First-principles data

- a-InGaZnO4 obtained at a quenching rate of 3 K ps⁻¹, O atom (bonded to 1 Ga and 2 Zn; 3.89 Å from the defect) at an O vacancy holding two H (charge +2; as one H on metal and a hydroxyl; the missing O was bonded to 2 In and 1 Ga; nearest metals Ga at 1.9 Å, In at 2.0 Å, In at 2.3 Å, Ga at 3.3 Å and Zn at 3.6 Å): DFT (r2SCAN) (remark: not checked against measurements; a learned potential made the glass; without the cell's charged background, about 0.2 eV higher per unit of positive charge; with the core hole its sign may differ) ΔEB(O 1s, initial state) with respect to the pristine-film O average -0.04 eV, initial-state O 1s core-level binding energy shift relative to the same atom in the defect-free structure 0.08 eV